Calculated properties

the Sc(OH)F(H₂O)-OSc(OH)₂(H₂O) cluster model of Sc₂O₃ at the third transition state of scandium–oxygen bond scission by HF₂⁻ in water (3 further explicit waters, etchant at 1 mol/L, a path on which the metal first binds the new group; at this point: Sc-O breaks) was studied in ωB97M-V/SMD//B3LYP-D4, where its WBI of the Sc–O bond to the leaving group equals 0.06, its IAO partial charge of the central Sc equals 1.44 e and its IAO-derived partial atomic charge on the O being displaced equals -0.90 e.